| Formula | Case | Functional | Remark | Result |
|---|---|---|---|---|
| amorphous SiO2 with 4.1 Si-CH3 per nm² | etch step (*O)3Si(CH3) + HF(g) + HF(g) → (*O)2SiF(CH3) + *OH + HF(g) (HF breaking the Si-O back bond, with a second HF as the proton's relay), at the Si that starts bonded to O at 1.61, O at 1.64, O at 1.66 and C at 1.84 Å, whose 1.66 Å bond breaks, 1.45 nm² cell | transition-state theory on HSE06-D3(BJ)//r²SCAN+rVV10 | r2SCAN+rVV10 missed its lab check on barriers; may include the release of crowding strain; one patch of a glass that a learned potential made; one site of one small amorphous model | log₁₀[k(25 °C)/s⁻¹] for reaction from the adsorbed complex -7.5; log₁₀[k(250 °C)/s⁻¹] for reaction from the adsorbed complex 0.3; log₁₀[k(600 °C)/s⁻¹] for reaction from the adsorbed complex 4.4 |
| otherwise bare Si(001)-2×1 with a single-atomic-layer Ge termination | reaction SiHCl2* → SiHCl* + Cl* (decomposition of an adsorbed fragment; the group's Cl moves to a surface Ge atom that is three or more bonds from its site, and its Si atom bonds to a surface Ge atom that is two bonds from its site) at the two atoms of one dimer (Ge-SiHCl2 and Ge-H), surface cell area 2.36 nm² | transition-state theory on rev-vdW-DF2//r²SCAN+rVV10 | r2SCAN+rVV10 missed its lab check on barriers; a state with two lone dangling bonds may have a lower, spin-polarized form | log10 of the rate constant in s⁻¹ at 400 °C 6.5; log10 of the rate constant in s⁻¹ at 600 °C 7.9; log10 of the rate constant in s⁻¹ at 800 °C 8.7; log10 of the rate constant in s⁻¹ at 1000 °C 9.3 |
| bare Si(100), with buckled dimers (p(2×2)) | etch step (*Si)2(*SiF)SiF → (*Si)2SiF2 + *Si (F moving from its neighbour; once the site has reacted with 1 F2), 1.18 nm² cell | transition-state theory on rev-vdW-DF2//r²SCAN+rVV10 | r2SCAN+rVV10 missed its lab check on barriers | log10 of the rate constant for crossing the barrier (in s⁻¹) at 25 °C -16.4; log10 of the rate constant for crossing the barrier (in s⁻¹) at 250 °C -3.7; log10 of the rate constant for crossing the barrier (in s⁻¹) at 600 °C 3.0 |
| H-terminated Ge(001)-(2×1) | reaction H* + H* → H2(g) (recombinative desorption) at neighbouring atoms of two dimers in one row (Ge-H and Ge-H), surface cell area 2.56 nm² | transition-state theory on HSE06-D3(BJ)//r²SCAN+rVV10 | r2SCAN+rVV10 missed its lab check on barriers | log10 of the rate constant in s⁻¹ at 300 °C -1.5; log10 of the rate constant in s⁻¹ at 400 °C 0.7; log10 of the rate constant in s⁻¹ at 500 °C 2.3 |